Computed values

| Crystal | Symmetry | System | Functional | Remark | Result |
|---|---|---|---|---|---|
| brannerite-type zinc metavanadate | - | - | DFT-r2SCAN | - | smallest first-neighbour distance of oxygen 1.671 Å; longest O bond length in the first coordination shell 1.844 Å |
| AsGa<sub>3</sub>O<sub>12</sub>P<sub>2</sub> | C2 | - | DFT-r2SCAN | - | smallest first-neighbour distance of oxygen 1.528 Å; longest O bond length in the first coordination shell 1.840 Å |
| O<sub>5</sub>TaV | P2<sub>1</sub>/m | +2.4% shear strain between [100] and [010] | PBE+D3(BJ) | - | smallest first-neighbour distance of oxygen 1.583 Å |
| AlGaO<sub>6</sub>Rb<sub>6</sub> | Cm | - | DFT-PBE | - | smallest first-neighbour distance of oxygen 1.783 Å; longest O bond length in the first coordination shell 1.970 Å |
| WMoO6 | P21/m | at 12 GPa | DFT-PBE | doubtful | smallest first-neighbour distance of oxygen 1.714 Å |
| MgZnO2 | Cm | - | DFT-PBEsol | - | smallest first-neighbour distance of oxygen 1.961 Å; longest O bond length in the first coordination shell 1.993 Å |
| TiVO4 | P21/m | - | DFT-PBEsol | - | smallest first-neighbour distance of oxygen 1.697 Å; longest O bond length in the first coordination shell 1.977 Å |
| rubidium hydroxide (RbOH) | P2<sub>1</sub>/m | +1.5% biaxial strain in the (010) plane, other dimensions held | DFT-PBEsol | doubtful | smallest first-neighbour distance of oxygen 0.976 Å; longest O bond length in the first coordination shell 0.976 Å |
| O<sub>6</sub>ReW | P4/mmm | -1.2% biaxial strain in the (001) plane | DFT-PBE | doubtful | smallest first-neighbour distance of oxygen 1.876 Å |
| Ba<sub>4</sub>KOSb<sub>3</sub> | I4/mcm | - | DFT-PBE | doubtful | smallest first-neighbour distance of oxygen 2.571 Å; longest O bond length in the first coordination shell 2.571 Å |
| Ge<sub>2</sub>HfO<sub>8</sub>Ti | Pm | - | DFT-PBEsol | - | smallest first-neighbour distance of oxygen 1.746 Å; longest O bond length in the first coordination shell 2.372 Å |
| O<sub>8</sub>Ti<sub>3</sub>Zr | Cm | - | DFT-PBE | - | smallest first-neighbour distance of oxygen 1.754 Å; longest O bond length in the first coordination shell 2.220 Å |